GGA-PBE gives GeRu$_{4}$Si$_{3}$ (Pm) (fixed Pt$_{4}$GeSi$_{3}$ cell) a density of states within about 0.2 eV of the Fermi level of 0.978 states/eV per atom.

GGA-PBEsol gives Ag$_{2}$Au$_{3}$Sn (C2/m) (under biaxial strain of -0.5% in the (001) plane) a density of states within about 0.2 eV of the Fermi level of 0.225 states/eV per atom, an energy relative to the unstrained cell of 0.658 meV/atom and a mean in-plane stress, positive in tension of -1.216 GPa.

GGA-PBEsol gives FeNiPdRh (Pmmm) a density of states within about 0.2 eV of the Fermi level of 0.764 states/eV per atom, a mean Fermi velocity of 3.631 10⁵ m/s, a spin polarisation near the Fermi level of -8.48 % and a largest spin moment on one atom of 3.105 μB.

When HfN (Fm-3m) is measured, the shear modulus is 202 GPa (cubic), the Young's modulus is 411 GPa (rock salt), the C11 is 679 GPa (rock salt) and the C12 is 119 GPa (rock salt). rev-vdW-DF2 gives B1 hafnium nitride a density of states within about 0.2 eV of the Fermi level of 0.305 states/eV per atom, a mean Fermi velocity of 10.78 10⁵ m/s, a shear modulus (Hill average) of 167.9 GPa, a Young's modulus (Hill average) of 419.0 GPa, an elastic constant C11 of 610.1 GPa and an elastic constant C12 of 110.4 GPa.